{"compound": "Sr3Cd2P4", "space_group": "C2/m", "method": "PBEsol", "GH [GPa]": 33.32, "isotropic Young's modulus in the Voigt–Reuss–Hill (VRH) scheme [GPa]": 83.15, "Poisson's ratio (Voigt–Reuss–Hill average)": 0.248, "polycrystalline longitudinal sound velocity [km s⁻¹]": 4.596, "transverse wave speed cT in a polycrystalline solid [km s⁻¹]": 2.662, "ΘD (elastic) [K]": 304.9}
{"compound": "Sn₄S₄SeTe₃", "space_group": "P3m1, No. 156", "system": "+2% biaxial strain parallel to (0001), zero out-of-plane strain", "method": "rev-vdW-DF2", "D(E) averaged from about 0.4 eV below to about 0.4 eV above EF [states/eV per atom]": 0.357, "E_strain [meV/atom]": 7.056, "half-trace of the in-plane stress tensor (compression negative) [GPa]": 2.036}
{"compound": "Ba₂SnTe₃ (barium tin telluride)", "space_group": "C2/c, No. 15", "system": "(001)-plane biaxial strain: -1.5%", "method": "r2SCAN", "computed band gap [eV]": 1.99}
{"compound": "Sc₄SiGe₃", "space_group": "Cm, No. 8", "system": "Imm2 ordering", "method": "PET-OMAD-S (machine-learned potential)", "V/N [Å³ per atom]": 18.3}
{"compound": "CuInBr4", "space_group": "C2/m", "system": "+1.2% biaxial strain in the (100) plane", "method": "PET-MAD-S 1.6+D3(BJ) (machine-learned potential)", "E_strain [meV/atom]": 1.633, "half-trace of the in-plane stress tensor (compression negative) [GPa]": 0.820}
{"compound": "Hf2SnS4Se2", "space_group": "P3m1", "method": "r2SCAN+D3(BJ)", "mh* (harmonic average over directions) [mₑ]": 0.341, "median of the optical transition energies [eV]": 5.080}
{"compound": "Cu₃AsS₃Se", "space_group": "Cm, No. 8", "system": "(010)-plane biaxial strain: -2.25%", "method": "r2SCAN", "unit-cell parameter a [angstrom]": 7.401, "b-axis lattice constant [angstrom]": 7.658, "unit cell dimension c [angstrom]": 6.358, "mass density [g/cm³]": 4.972, "avg. NN distance rNN [angstrom]": 2.259, "shortest S–X distance (X in the first shell) [angstrom]": 2.240}
{"compound": "CaGe₄O₉", "space_group": "C2, No. 5", "system": "(010)-plane biaxial strain: -1%", "method": "MACE-MPA-0 (machine-learned potential)", "V/N [Å³ per atom]": 12.5}
{"compound": "thortveitite-type In₂Si₂O₇", "system": "-4.5% biaxial strain parallel to (010), zero out-of-plane strain", "method": "r2SCAN", "me* [mₑ]": 0.40}
{"compound": "Cd₅HgS₂Te₄", "space_group": "P3m1, No. 156", "method": "r2SCAN", "V/N [Å³ per atom]": 31.7}
{"compound": "Sr₂NdRuO₆ (strontium neodymium ruthenium oxide)", "space_group": "Fm3̄m, No. 225", "method": "SOGGA11", "remark": "doubtful", "formation energy from the elements [eV/atom]": -1.95}
{"compound": "MgAl2B6", "space_group": "P6/mmm", "method": "HSE06", "formation energy from the elements [eV/atom]": -0.12}
{"compound": "MnFe4Al3", "space_group": "P4/mmm", "system": "-2% uniaxial strain along [001]", "method": "HISS", "remark": "doubtful: it relaxed to a cell whose proportions differ from the given one's by over 8%", "V/N [Å³ per atom]": 14.2}
{"compound": "PtTlAsO₆", "space_group": "P312, No. 149", "method": "TM", "V/N [Å³ per atom]": 11.8}
{"compound": "CuSbF₆", "space_group": "P3̄1c, No. 163", "method": "r2SCAN+D3(BJ)", "D(E) averaged from about 0.4 eV below to about 0.4 eV above EF [states/eV per atom]": 0.537, "total-energy difference E − E_P3m1 [meV/atom]": -40.89}
{"compound": "Mg2CuScS4", "space_group": "I-42m", "method": "PBEsol", "V/N [Å³ per atom]": 21.5}
{"compound": "TaB", "space_group": "Fm-3m", "system": "on the lattice of TaC", "method": "TPSS", "D(E) averaged from about 0.2 eV below to about 0.2 eV above EF [states/eV per atom]": 0.172, "mean Fermi speed [10⁵ m/s]": 6.693}
{"compound": "Ag₂LiPCl₆", "space_group": "R3, No. 146", "system": "(0001)-plane biaxial strain: -2%", "method": "HSE06+D3", "computed band gap [eV]": 4.42}
{"compound": "ScSbIn₂O₆", "space_group": "R3, No. 146", "method": "MACE-MPA-0 (machine-learned potential)", "V/N [Å³ per atom]": 13.5}
{"compound": "Pb₂ZnHgTe₄ (lead zinc mercury telluride)", "space_group": "P2/m, No. 10", "method": "PBEsol", "V/N [Å³ per atom]": 28.9}
{"compound": "Ti₂RuNi₂Si₅ (titanium ruthenium nickel silicide)", "space_group": "P4/mmm, No. 123", "method": "PET-OMat-S (machine-learned potential)", "C44 [GPa]": 47.00, "Poisson's ratio (Voigt–Reuss–Hill average)": 0.421, "polycrystalline longitudinal sound velocity [km s⁻¹]": 5.845, "transverse wave speed cT in a polycrystalline solid [km s⁻¹]": 2.158, "ΘD (elastic) [K]": 310.4}
{"compound": "WSe₂ (tungsten selenide)", "space_group": "Pmn2₁, No. 31", "system": "under 8 GPa pressure", "method": "LDA", "remark": "doubtful: it includes the strain energy of another functional's geometry", "enthalpy with the P6̄m2 phase taken as zero [meV/atom]": -3.22}
{"compound": "Y-Ta-Pb compound YTaPb", "space_group": "P4/nmm, No. 129", "system": "at the lattice parameters of YTaGe", "method": "r2SCAN", "avg. NN distance rNN [angstrom]": 2.886, "mean distance d_avg of the 9 nearest atoms from the Pb site [angstrom]": 2.915}
{"compound": "CdK₂GeSe₄", "space_group": "I4̄, No. 82", "method": "LAK", "me* [mₑ]": 0.30}
{"compound": "PdO₂F₅", "space_group": "P1, No. 1", "system": "under 1.5 GPa pressure", "method": "LDA", "computed band gap [eV]": 0.00}
{"compound": "InSc₃N₄ (indium scandium nitride)", "space_group": "R3m, No. 160", "system": "+3.6% biaxial strain parallel to (0001), zero out-of-plane strain", "method": "PBEsol", "mh* (harmonic average over directions) [mₑ]": 0.624, "E_strain [meV/atom]": 36.69, "half-trace of the in-plane stress tensor (compression negative) [GPa]": 10.64}
{"compound": "Ti-Mo-Co compound TiMo₂Co", "space_group": "Imm2, No. 44", "system": "AFM ↑↑↓↓", "method": "PBEsol", "total magnetic moment per atom [μB per atom]": 0.00}
{"compound": "LiAgCuTaTe4", "space_group": "P222", "method": "HSE06", "remark": "doubtful: it includes the strain energy of another functional's geometry", "formation energy from the elements [eV/atom]": -0.51}
{"compound": "Hf3CuCo2", "space_group": "P-3m1", "method": "r2SCAN", "computed band gap [eV]": 0.00}
{"compound": "Cd₃Hg₂ZnTe₆ (cadmium mercury zinc telluride)", "space_group": "P3m1, No. 156", "method": "HSEsol", "computed band gap [eV]": 0.75}
{"compound": "YIrFeB₂ (yttrium iridium iron boride)", "space_group": "I4̄m2, No. 119", "method": "HISS", "computed band gap [eV]": 0.00}
{"compound": "CO2", "space_group": "C2/c", "method": "LDA", "computed band gap [eV]": 6.21}